First-principles data

GGA-PBE predicts that CdZnIn4O8 in F-43m (+1.5% uniaxial strain along [001]) has a strain-induced change in total energy of 0.905 meV/atom and a stress along the uniaxial loading direction (positive for tension) of 1.484 GPa.

GGA-PBE gives Ga₃Al₂PAs₄ in No. 160 (+2% uniaxial strain along [0001]) a strain-induced change in total energy of 3.489 meV/atom and a stress along the uniaxial loading direction (positive for tension) of 2.479 GPa.

PET-OMAD-S (machine-learned potential) gives In₂AsSb in No. 166 (-1% biaxial strain in the (10-10) plane) a strain-induced change in total energy of 1.073 meV/atom and a ⟨σ∥⟩ (tension positive) of -0.635 GPa.

DFT-LDA gives SrPbCl4 in R-3m (+3% uniaxial strain along [11-20]) a strain-induced change in total energy of 2.399 meV/atom and a stress along the uniaxial loading direction (positive for tension) of 0.989 GPa.

PET-OMat-S (machine-learned potential) predicts that Nb2CoCuSn2 in P3m1 (+4.5% uniaxial strain along [1-100]) has a strain-induced change in total energy of 15.73 meV/atom and a stress along the uniaxial loading direction (positive for tension) of 1.834 GPa.

MACE-MPA-0 (machine-learned potential) predicts that KAuO₂ in No. 63 (+1% uniaxial strain along [001]) has a strain-induced change in total energy of 0.861 meV/atom and a stress along the uniaxial loading direction (positive for tension) of 1.327 GPa.

PET-MAD-S 1.6 (machine-learned potential) predicts that LuF₃ in No. 164 (+2.4% biaxial strain in the (0001) plane, other dimensions held) has a strain-induced change in total energy of 10.01 meV/atom and a ⟨σ∥⟩ (tension positive) of 4.589 GPa.

MACE-MPA-0 (machine-learned potential) gives Fe₅Co₄Ni in No. 166 (+0.75% biaxial strain in the (0001) plane) a strain-induced change in total energy of 1.751 meV/atom and a ⟨σ∥⟩ (tension positive) of 3.167 GPa.

MACE-MPA-0 (machine-learned potential) predicts that Ga₅AlN₆ in No. 156 (-1.2% biaxial strain in the (0001) plane) has a strain-induced change in total energy of 4.185 meV/atom and a ⟨σ∥⟩ (tension positive) of -4.944 GPa.

PET-OMAD-S (machine-learned potential) gives CoNiGe₂ in No. 31 (+2.25% shear strain between [001] and [010]) a strain-induced change in total energy of 2.139 meV/atom and a shear stress of 2.378 GPa.

GGA-PBE gives a sheet of BiNbSe4 (+1.5% uniaxial strain in its plane, at right angles to a shortest lattice vector, other dimensions held) a strain-induced change in total energy of 1.883 meV/atom and a σ2D (uniaxial, tensile positive) of 0.895 N/m.

PET-OMat-S (machine-learned potential) predicts that Si5Ge2Sn3 in Cm (+3% biaxial strain in the (001) plane, other dimensions held) has a strain-induced change in total energy of 18.08 meV/atom and a ⟨σ∥⟩ (tension positive) of 3.581 GPa.